[HSE] cubic NbIr3 (space group Pm-3m), under uniaxial strain of +3% in the [111] direction, other dimensions fixed (remark: without LO-TO splitting): highest Γ-point phonon frequency = 185 cm-1
[GGA-PBEsol] brownmillerite Sr2In2O5 (remark: without LO-TO splitting): highest Γ-point phonon frequency = 664 cm-1
[GGA-PBEsol] Sc2Cd2C (space group R-3m) (remark: without LO-TO splitting): highest Γ-point phonon frequency = 493 cm-1
[r2SCAN+D3(BJ)-ATM] rhombohedral Lu2ZnTiO6 (space group R-3) (remark: without LO-TO splitting): highest Γ-point phonon frequency = 725 cm-1
[r2SCAN+D3(BJ)] monoclinic InSiTe2S (space group C2), at 2 GPa (remark: without LO-TO splitting): highest Γ-point phonon frequency = 540 cm-1
[GGA-PBEsol] In2GeTe (space group I-42d) (remark: without LO-TO splitting): highest Γ-point phonon frequency = 238 cm-1
[HSE] tetragonal YFe2Ga2C (space group P4/mmm), (001) in-plane biaxial strain of -3% (remark: without LO-TO splitting): highest Γ-point phonon frequency = 672 cm-1
[MEAM (force field)] rhombohedral Pt2Cu3 (space group R-3m), (0001) in-plane biaxial strain of -2.4% (remark: without LO-TO splitting): highest Γ-point phonon frequency = 185 cm-1
[r²SCAN] Cd2ZnSe3 (space group Imm2) (remark: without LO-TO splitting): highest Γ-point phonon frequency = 209 cm-1
[SevenNet-0 (machine-learned potential)] orthorhombic ordered CdS0.25Se0.75 (space group Pmmm) (remark: without LO-TO splitting): highest Γ-point phonon frequency = 205 cm-1
[HSE] trigonal Pd2Ga3 (space group P-3m1), in the unit cell of Pd2Al3 (remark: without LO-TO splitting): highest Γ-point phonon frequency = 228 cm-1
[MACE-MPA-0 (machine-learned potential)] orthorhombic NbAu2 (space group Cmcm) (remark: without LO-TO splitting): highest Γ-point phonon frequency = 164 cm-1